Within r2SCAN molecular dynamics, the recoil ejection of Cu from the surface of adsorbate-free Cu(100) (one run with a 8.799 eV kick on the outermost Cu, bonded to the surface by 8 Cu-Cu bonds, 50° from the outward normal at a random open azimuth, 1.01 nm² surface cell at 0 K) (remark: may be off, as the trajectory didn't conserve energy well) is found to have a rise of the Cu (at 15.43 fs) of 0.51 Å, a rise of the Cu (at 32.56 fs) of 1.06 Å, a rise of the Cu (at 46.33 fs) of 1.52 Å, a rise of the Cu (at 62.44 fs) of 2.02 Å, a rise of the Cu (at 81.45 fs) of 2.55 Å and a rise of the Cu (at 101.61 fs) of 3.02 Å.